Computed values

1. interstitial C at an asymmetric Σ75 (3 -4 0)/(2 -11 10) GB in fcc Cu, 52.2°, 70 sites prescreened with a machine-learned potential, this one at rank 64 from the most stable, 1.04 solute atoms per square nanometre: GGA-PBEsol (remark: not checked against measurements; may depend on the cell's size) ΔE<sub>seg</sub> (reference: solute at its most stable site in bulk Cu, negative = favourable) -0.28 eV